amorphous In-Ga-Zn oxide (In:Ga:Zn = 1:2:1), O atom (bonded to 3 Ga at 1.83 to 1.95 Å), defect-free, quenched sample 3; r2SCAN (remark: such values missed their lab check; a learned potential made the glass); electric quadrupole coupling constant C_Q of the O-17 nucleus: 6.93 MHz; asymmetry ηQ of the quadrupole coupling tensor: 0.21